Computed values

AFQMC run on CsRbCa2AsSb (space group P4mm) finished: cohesive energy per atom = 2.768 eV per atom
AFQMC run on NaBeAs (space group P4/nmm) finished: cohesive energy per atom = 3.015 eV per atom
AFQMC run on GeHInSr (space group P3m1, #156) finished: cohesive energy per atom = 3.102 eV per atom
AFQMC run on AuF2Na (space group R-3m, #166) finished: cohesive energy per atom = 3.445 eV per atom
AFQMC run on AgF3Na2 (space group Immm, #71) finished: cohesive energy per atom = 3.597 eV per atom
AFQMC run on Br4CsH2Rb (space group I422, #97) finished: cohesive energy per atom = 2.662 eV per atom
AFQMC run on 2H-Si finished: cohesive energy per atom = 4.758 eV per atom [experimental value: Si (diamond, Fd-3m): cohesive energy = 4.64 eV per atom]
AFQMC run on BaSbAsO6 (space group P312) finished: cohesive energy per atom = 4.694 eV per atom
AFQMC run on ordered Si0.75Ge0.25N (space group Pm, #6) finished: cohesive energy per atom = 5.447 eV per atom
AFQMC run on Ba2SeH2 (space group I4/mmm) finished: cohesive energy per atom = 3.509 eV per atom
AFQMC run on AlN (space group P63/mmc, #194) finished: cohesive energy per atom = 5.502 eV per atom [experimental value: AlN (P63mc): cohesive energy = 267 kcal/mol (four-coordinate structure)]
AFQMC run on CK2N2 (space group C2/m, #12) finished: cohesive energy per atom = 4.330 eV per atom
AFQMC run on CsSbS2 (space group R3m) finished: cohesive energy per atom = 3.151 eV per atom
AFQMC run on Cl3Cs (space group R-3m, #166) finished: cohesive energy per atom = 2.421 eV per atom
AFQMC run on Li2O (space group P42/mnm, #136) finished: cohesive energy per atom = 3.960 eV per atom [experimental value: Li2O (Fm-3m): cohesive energy = 279.7 kcal/mol (experimental atomization energy per formula unit)]
AFQMC run on ordered BeSe0.75S0.25 (space group Amm2, #38) finished: cohesive energy per atom = 4.136 eV per atom